Simulation summary

| Compound | System | Functional | Remark | Core-electron binding energy shift ΔCEBE of Zn 2p from the Zn mean in the defect-free film [eV] |
|---|---|---|---|---|
| amorphous InGaZnO4 (cooled at 3 K/ps) | Zn atom (neighbours O at 1.94, 1.99 and 2.01 Å; H at 1.69 Å; nearest metal Zn at 2.88 Å; 1.69 Å from the defect) at interstitial H (charge -1; as H on metal; nearest metals Zn at 1.7 Å, Zn at 1.9 Å, In at 2.2 Å, Ga at 2.7 Å and Ga at 3.1 Å) | HSE06 ΔSCF on r2SCAN geometries | not checked against measurements; a learned potential made the glass; usually not the lowest form at this charge; includes a lasting rearrangement of the glass; without the cell's charged background, about 0.2 eV higher per unit of positive charge | 0.11 |